Simulation summary

D022 NbNi₃ was studied in DFT (r2SCAN) (remark: without LO-TO splitting), where its top optical phonon equals 243 cm-1.
Re₂O₅(SO₄)₂ [Pba2] was studied in hybrid DFT (HSE06), where its electronic permittivity equals 3.01, its refractive index equals 1.74, its birefringence equals 0.157, its reflectance below the gap equals 0.072 and its electronic polarisability equals 22.6 Å³ per formula unit.
Within r²SCAN+rVV10, SnGe7Te8 [R3m] is found to have a thermal pressure at 300 K (a) of 2.1 MPa/K, a thermal pressure at 300 K (b) of 2.1 MPa/K and a thermal pressure at 300 K (c) of 1.0 MPa/K.
CaZnGa₃ [I4̄m2] was studied in DFT (r2SCAN), where its phonon-limited resistivity at 300 K equals 13 μΩ cm.